Calculated properties

At the SevenNet-l3i5 (machine-learned potential) level, Ti4Co5Pt (P4/mmm) shows an E_f of -0.39 eV per atom. In experiments on RuGa (Pm-3m), a = 3.01 Å (CsCl type). According to r²SCAN, B2 RuGa (Pm-3m) has a cell length a of 3.000 Å, a volumetric mass density of 10.50 g cm⁻³ and an average nearest-neighbor distance of 2.598 Å. According to r²SCAN, L10 AgAu has a cell length a of 2.885 Å, a c-axis lattice parameter of 4.179 Å, a volumetric mass density of 14.55 g cm⁻³, an average nearest-neighbor distance of 2.885 Å, a min. Ag–1NN distance of 2.885 Å and a distance from Ag to its farthest first-shell neighbor of 2.921 Å. According to PBE, Hf4Ti4Si5 (Cmmm) (biaxially strained by +1.5% in the (001) plane) has a cell length a of 8.216 Å, a b-axis length of 8.905 Å, a c-axis lattice parameter of 6.654 Å, a volumetric mass density of 7.135 g cm⁻³, an average nearest-neighbor distance of 2.643 Å and a min. Hf–1NN distance of 2.688 Å.